First-principles data

1. amorphous SiO₂ with 4.1 OH groups per square nanometer, reaction O-H* + SiMe3(NEt2) → O-SiMe3* + HNEt2 (first ligand exchange), periodic surface cell, 1.45 nm²: rev-vdW-DF2//r²SCAN+rVV10 (remark: r2SCAN+rVV10 missed its lab check on barriers; a higher saddle may lie on the way; one patch of a glass that a learned potential made; the reference surface relaxed to a lower form; the saddle covers only a later part of the step) activation energy from the start of the reaction path 0.69 eV, apparent barrier referenced to separated reactants -0.60 eV, reverse activation energy from the adsorbed products 0.86 eV, max(Ej − Ei) over all states i and later states j of the reaction path, including the desorbed state 0.69 eV
2. gas-phase dissociation S(OH)(OiPr)⁺ → S(OiPr) + OH⁺: ωB97M-V//ωB97X-D3(BJ) (remark: not checked against measurements) 0 K dissociation energy 8.00 eV
3. polar orthorhombic (Pca21) HfO2 with Ca on 3.12% of the cation sites and compensating vacancies on 1.56% of the O sites, (111) film at 0% biaxial strain, one quasi-random Hf31CaO63 cell: r²SCAN+rVV10 ECN of Ca 5.9, average bond distance of Ca to its bonded neighbors 2.293 Å, ECN of Hf 6.7, average bond distance of Hf to its bonded neighbors 2.129 Å, ECN of O 3.4, average bond distance of O to its bonded neighbors 2.130 Å
4. the gas-phase dissociative ionization e⁻ + SnMe3(OAc) → SnMe2(OAc)⁺ + CH3 + 2 e⁻: PBE0-D3(BJ)//ωB97X-D3(BJ) (remark: not checked against measurements) thermochemical threshold Eth(0 K) 8.72 eV